Relaxed structures from a DFT study of a free-standing (010) film of 6 cation layers cut from monoclinic (P21/c) ZrO2; at +3% biaxial strain, bare

They can include metastable forms, forms that only their symmetry keeps from distorting, and reference structures, such as a clean host or a free molecule. Many lattices were held, and may come from another functional. Learned potentials proposed many of the starting structures, and made any amorphous part.

A film (24 O and 12 Zr atoms), relaxed in r2SCAN+rVV10:
36
Lattice="5.2836 0 0 0.8652 5.3809 0 0 0 28.5" pbc="T T F"
O 5.703 2.629 7.004
O 3.483 5.345 7.01
Zr 1.537 1.314 8.014
Zr 4.591 3.977 8.015
O 3.057 2.636 8.774
O 6.142 5.346 8.777
O 5.697 2.748 9.578
O 3.562 5.306 9.568
Zr 4.165 1.246 10.374
Zr 1.912 4.054 10.36
O 0.615 0.566 11.292
O 3.259 2.803 11.458
O 3.291 0.267 12.036
O 0.865 3.444 12.038
Zr 1.753 1.625 12.772
Zr 4.496 3.933 13.192
O 5.266 1.939 13.854
O 2.822 2.889 14.133
O 2.389 0.199 14.367
O 5.699 4.629 14.646
Zr 4.063 1.243 15.308
Zr 2.185 4.316 15.728
O 0.431 0.754 16.462
O 3.723 2.958 16.464
O 2.826 0.113 17.041
O 1.047 3.257 17.208
Zr 1.478 1.364 18.14
Zr 4.597 3.937 18.126
O 5.263 0.058 18.922
O 3.128 2.616 18.932
O 5.709 2.656 19.723
O 3.488 5.328 19.726
Zr 4.157 1.288 20.485
Zr 1.968 4.006 20.486
O 3.05 2.657 21.49
O 6.135 5.321 21.496

A film (24 O and 12 Zr atoms), relaxed in r2SCAN+rVV10:
36
Lattice="5.2836 0 0 0.8652 5.3809 0 0 0 28.6" pbc="T T F"
O 2.756 0.222 7.003
O 0.504 2.865 7.025
Zr 1.642 1.534 8.019
Zr 4.71 4.237 8.021
O 0.096 0.191 8.73
O 3.157 2.921 8.818
O 2.76 0.223 9.571
O 0.505 2.909 9.601
Zr 4.292 1.523 10.167
Zr 2.063 4.206 10.643
O 0.315 0.583 11.389
O 3.145 2.479 11.57
O 0.801 3.368 12.14
O 3.419 5.039 12.061
Zr 1.643 1.47 12.857
Zr 4.423 3.76 13.315
O 5.162 1.786 13.924
O 2.726 2.761 14.243
O 2.383 0.12 14.495
O 5.648 4.517 14.746
Zr 3.991 1.136 15.444
Zr 2.127 4.216 15.816
O 0.393 0.655 16.562
O 3.686 2.879 16.558
O 2.797 0.03 17.155
O 1.009 3.158 17.309
Zr 1.437 1.265 18.243
Zr 4.559 3.842 18.228
O 3.091 2.517 19.03
O 6.087 5.339 19.023
O 5.669 2.557 19.824
O 3.447 5.228 19.831
Zr 4.116 1.187 20.585
Zr 1.928 3.906 20.587
O 3.008 2.555 21.589
O 6.095 5.221 21.597
